First-principles data

tetragonal Zr2Au2In (P4/mbm) was studied in DFT-r2SCAN, where its modulus of the gold nuclear quadrupole coupling e²Qq/h equals 126 MHz and its highest zero-field quadrupole resonance frequency of the Au nuclei equals 65.9 MHz. Within r²SCAN+rVV10, orthorhombic CsAuP (Cmce) is found to have a modulus of the gold nuclear quadrupole coupling e²Qq/h of 940 MHz and a highest zero-field quadrupole resonance frequency of the Au nuclei of 475 MHz. RbAu4In2 (I4/mcm) was studied in DFT-r2SCAN, where its modulus of the gold nuclear quadrupole coupling e²Qq/h equals 265 MHz and its highest zero-field quadrupole resonance frequency of the Au nuclei equals 151 MHz. orthorhombic ScAuGa (Pnma) was studied in DFT-r2SCAN, where its modulus of the gold nuclear quadrupole coupling e²Qq/h equals 258 MHz and its highest zero-field quadrupole resonance frequency of the Au nuclei equals 129 MHz. Within r²SCAN+rVV10, BaAu2SnTe4 (I222) is found to have a modulus of the gold nuclear quadrupole coupling e²Qq/h of 491 MHz and a highest zero-field quadrupole resonance frequency of the Au nuclei of 247 MHz. Within DFT-r2SCAN, Ta2Ni9Au (P4/mmm) is found to have a modulus of the gold nuclear quadrupole coupling e²Qq/h of 25.0 MHz and a highest zero-field quadrupole resonance frequency of the Au nuclei of 12.5 MHz. hexagonal La3Mg3Pt2Au (P-62m) was studied in DFT-r2SCAN, where its modulus of the gold nuclear quadrupole coupling e²Qq/h equals 78.0 MHz and its highest zero-field quadrupole resonance frequency of the Au nuclei equals 39.0 MHz. Within r²SCAN+U, KNiCoF6 (C2) is found to have a modulus of the nickel nuclear quadrupole coupling e²Qq/h of 3.12 MHz, a highest zero-field quadrupole resonance frequency of the Ni nuclei of 1.59 MHz, a V_zz at the Co nucleus of 22.3 ×10²¹ V/m², a quadrupole asymmetry parameter for cobalt of 0.38, a modulus of the cobalt nuclear quadrupole coupling e²Qq/h of 226 MHz and a highest zero-field quadrupole resonance frequency of the Co nuclei of 47.7 MHz. La2Ir2Cu (C2/c) was studied in DFT-r2SCAN, where its modulus of the iridium nuclear quadrupole coupling e²Qq/h equals 754 MHz and its highest zero-field quadrupole resonance frequency of the Ir nuclei equals 417 MHz. Within DFT-r2SCAN, orthorhombic MgIrGe2 (Cmcm) is found to have a modulus of the iridium nuclear quadrupole coupling e²Qq/h of 130 MHz and a highest zero-field quadrupole resonance frequency of the Ir nuclei of 66.6 MHz. Within r²SCAN+rVV10, AuIrI4 (C2/c) is found to have a modulus of the iridium nuclear quadrupole coupling e²Qq/h of 62.6 MHz and a highest zero-field quadrupole resonance frequency of the Ir nuclei of 31.5 MHz. tetragonal CaAu2AlSi (I-4m2) was studied in DFT-r2SCAN, where its modulus of the gold nuclear quadrupole coupling e²Qq/h equals 142 MHz and its highest zero-field quadrupole resonance frequency of the Au nuclei equals 71.2 MHz. Within DFT-r2SCAN, monoclinic ZrAuZn3 (P2_1/m) is found to have a modulus of the gold nuclear quadrupole coupling e²Qq/h of 96.8 MHz and a highest zero-field quadrupole resonance frequency of the Au nuclei of 48.6 MHz. tetragonal HfIr2Pt (P4/mmm) was studied in DFT-r2SCAN, where its modulus of the iridium nuclear quadrupole coupling e²Qq/h equals 101 MHz, its highest zero-field quadrupole resonance frequency of the Ir nuclei equals 51.4 MHz, its V_zz at the Pt nucleus equals -1.95 ×10²¹ V/m² and its quadrupole asymmetry parameter for platinum equals 0.00. MgAu4 (I4/m) was studied in DFT-r2SCAN, where its modulus of the gold nuclear quadrupole coupling e²Qq/h equals 73.1 MHz and its highest zero-field quadrupole resonance frequency of the Au nuclei equals 41.3 MHz. Within DFT-r2SCAN, orthorhombic ScAu (Pnma) is found to have a modulus of the gold nuclear quadrupole coupling e²Qq/h of 290 MHz and a highest zero-field quadrupole resonance frequency of the Au nuclei of 155 MHz. Within DFT-r2SCAN, CaPd3Pt2 (P6/mmm) is found to have a modulus of the palladium nuclear quadrupole coupling e²Qq/h of 9.28 MHz, a highest zero-field quadrupole resonance frequency of the Pd nuclei of 2.66 MHz, a V_zz at the Pt nucleus of -2.58 ×10²¹ V/m² and a quadrupole asymmetry parameter for platinum of 0.00. tetragonal CaIr2Zn2B (P4/mmm) was studied in DFT-r2SCAN, where its modulus of the iridium nuclear quadrupole coupling e²Qq/h equals 479 MHz and its highest zero-field quadrupole resonance frequency of the Ir nuclei equals 256 MHz. Within DFT-r2SCAN, orthorhombic ScTaPt2 (Amm2) is found to have a modulus of the tantalum nuclear quadrupole coupling e²Qq/h of 150 MHz and a highest zero-field quadrupole resonance frequency of the Ta nuclei of 29.7 MHz. Gd2Ir2Be (Immm) was studied in DFT-r2SCAN, where its modulus of the iridium nuclear quadrupole coupling e²Qq/h equals 798 MHz and its highest zero-field quadrupole resonance frequency of the Ir nuclei equals 416 MHz. Within r²SCAN+rVV10, monoclinic K2HgSe2 (C2/m) is found to have a modulus of the mercury nuclear quadrupole coupling e²Qq/h of 681 MHz and a highest zero-field quadrupole resonance frequency of the Hg nuclei of 340 MHz. Ti3CoAu (Cmcm) was studied in DFT-r2SCAN, where its modulus of the gold nuclear quadrupole coupling e²Qq/h equals 191 MHz and its highest zero-field quadrupole resonance frequency of the Au nuclei equals 96.6 MHz. Within r²SCAN+rVV10, rhombohedral Ir3AuBi8 (R-3) is found to have a modulus of the gold nuclear quadrupole coupling e²Qq/h of 201 MHz and a highest zero-field quadrupole resonance frequency of the Au nuclei of 101 MHz. Within DFT-r2SCAN, tetragonal MgIrIn4 (I4/mcm) is found to have a modulus of the iridium nuclear quadrupole coupling e²Qq/h of 170 MHz and a highest zero-field quadrupole resonance frequency of the Ir nuclei of 85.2 MHz. tetragonal La2AuSn8 (P4/mmm) was studied in DFT-r2SCAN, where its modulus of the gold nuclear quadrupole coupling e²Qq/h equals 42.4 MHz and its highest zero-field quadrupole resonance frequency of the Au nuclei equals 21.2 MHz. orthorhombic BaIrAl3 (Imma) was studied in DFT-r2SCAN, where its modulus of the iridium nuclear quadrupole coupling e²Qq/h equals 244 MHz and its highest zero-field quadrupole resonance frequency of the Ir nuclei equals 138 MHz. rhombohedral Sr3EuIrO6 (R-3c) was studied in DFT-r2SCAN, where its modulus of the iridium nuclear quadrupole coupling e²Qq/h equals 315 MHz and its highest zero-field quadrupole resonance frequency of the Ir nuclei equals 157 MHz. Within DFT-r2SCAN, hexagonal Y3Rh2IrIn3 (P-62m) is found to have a modulus of the iridium nuclear quadrupole coupling e²Qq/h of 311 MHz and a highest zero-field quadrupole resonance frequency of the Ir nuclei of 155 MHz. Within DFT-r2SCAN, La2MgAl2 (P4/mbm) is found to have a modulus of the magnesium nuclear quadrupole coupling e²Qq/h of 7.17 MHz and a highest zero-field quadrupole resonance frequency of the Mg nuclei of 2.15 MHz. Within DFT-r2SCAN, trigonal MgPtIrO6 (P-31c) is found to have a modulus of the iridium nuclear quadrupole coupling e²Qq/h of 128 MHz and a highest zero-field quadrupole resonance frequency of the Ir nuclei of 63.9 MHz. orthorhombic CsCeAuSe3 (Cmcm) was studied in r²SCAN+rVV10, where its modulus of the gold nuclear quadrupole coupling e²Qq/h equals 123 MHz and its highest zero-field quadrupole resonance frequency of the Au nuclei equals 61.7 MHz. hexagonal HfAuZn (P6_3/mmc) was studied in DFT-r2SCAN, where its modulus of the gold nuclear quadrupole coupling e²Qq/h equals 420 MHz and its highest zero-field quadrupole resonance frequency of the Au nuclei equals 210 MHz.